formula  lab value  theory  remark  result
Ni(001)/TiO2(101) (rutile structure) interface  Ni on TiO2: work of adhesion = 1.76 J/m² (liquid metal, sessile drop)  r²SCAN+rVV10  this method failed a lab check: a work of adhesion's change between two substrates  W_sep 1.81 J/m2; adhesion work (no more than twice the surface energy of the metal) 1.81 J/m2; Young contact angle θY 112 degrees
Pm-3m YB6(110) on Fm-3m CaS(100)  -  r²SCAN+rVV10  this method failed a lab check: work of separation  W_sep 1.10 J/m2
double-layer MnSe2  -  r²SCAN+rVV10  this method failed a lab check: work of separation  work of separation W_sep 0.304 J/m2
NdAlO3(10-14)/cubic LaAlO3(110) junction  -  r²SCAN+rVV10  -  W_sep 3.68 J/m2; closest atomic contact across the interface 1.88 Å; interface dipole (ID) 0.358 eV
hexagonal MoTe2(0001)/PtS(100) junction  -  r²SCAN+rVV10  -  W_sep 0.943 J/m2; closest atomic contact across the interface 2.66 Å; interface dipole (ID) -0.794 eV
P63/mmc WSe2(0001) on P63/mmc GaSe(0001)  -  r²SCAN+rVV10  -  W_sep 0.260 J/m2; closest atomic contact across the interface 3.65 Å; interface dipole (ID) 0.0145 eV
MnIr(110)/cubic BN(110) junction  -  r²SCAN+rVV10  this method failed a lab check: work of separation  W_sep 2.24 J/m2
VRh3(100)/CaO(100) junction  -  r²SCAN+rVV10  this method failed a lab check: work of separation  W_sep 1.32 J/m2
Fm-3m LaMg3(111) on R-3c AlF3(0001)  -  r²SCAN+rVV10  this method failed a lab check: work of separation  W_sep 1.48 J/m2
cubic ZnS(110)/LuNbO4(010) junction  -  r²SCAN+rVV10  -  W_sep 0.492 J/m2; closest atomic contact across the interface 2.08 Å; interface dipole (ID) 0.607 eV
Fm-3m SrSe(100) on F-43m ScPdSb(100)  -  r²SCAN+rVV10  -  W_sep 1.28 J/m2; closest atomic contact across the interface 2.81 Å; interface dipole (ID) -1.74 eV
bilayer TaSe2  -  r²SCAN+rVV10  this method failed a lab check: work of separation  work of separation W_sep 0.358 J/m2